Compound, Case, Theory, Result
intermediate in the aqueous cleavage of the Ti-N bond of TiF3-NHTi(OH)3 (a cluster model of the oxidised surface of a nitride of Ti) by HF2⁻, "3 further explicit waters, etchant at 1 mol/L, a path on which the metal first binds the new group; at this point: with the bond whole and a new group other than water on the metal", ωB97M-V/SMD//B3LYP-D4, Ti-N Wiberg bond order (bond to the leaving group) 0.48; intrinsic atomic orbital charge on the central Ti 1.63 e; intrinsic atomic orbital charge on the leaving N -0.96 e; Ti-O Wiberg bond order (new bond) 0.43
the first transition state in the aqueous cleavage of the Ti-N bond of TiF3-NHTi(OH)3 (a cluster model of the oxidised surface of a nitride of Ti) by HF with H3O⁺, "3 further explicit waters, etchant at 1 mol/L, its parts already together, a path on which the metal first binds the new group; at this point: Ti-F forms", ωB97M-V/SMD//B3LYP-D4, Ti-N Wiberg bond order (bond to the leaving group) 0.46; intrinsic atomic orbital charge on the central Ti 1.62 e; intrinsic atomic orbital charge on the leaving N -0.92 e; Ti-F Wiberg bond order (forming bond) 0.05
first transition state in the aqueous cleavage of the Ti-N bond of Ti(OOH)(OH)2-NHTi(OH)3 (a cluster model of titanium nitride in peroxide) by HF, "3 further explicit waters, etchant at 1 mol/L, a path on which the metal first binds the new group; at this point: Ti-F forms", ωB97M-V/SMD//B3LYP-D4, Ti-N Wiberg bond order (bond to the leaving group) 0.54; intrinsic atomic orbital charge on the central Ti 1.47 e; intrinsic atomic orbital charge on the leaving N -0.93 e; Ti-F Wiberg bond order (forming bond) 0.08
third transition state in the aqueous cleavage of the Ti-N bond of Ti(NH2)3-NHTi(NH2)3 (a cluster model of a nitrogen-rich nitride of Ti) by H2O2 (keeping its O-O bond), "3 further explicit waters, etchant at 1 mol/L, a path on which the metal first binds the new group; at this point: Ti-O forms", ωB97M-V/SMD//B3LYP-D4, Ti-N Wiberg bond order (bond to the leaving group) 0.49; intrinsic atomic orbital charge on the central Ti 1.32 e; intrinsic atomic orbital charge on the leaving N -0.93 e; Ti-O Wiberg bond order (forming bond) 0.15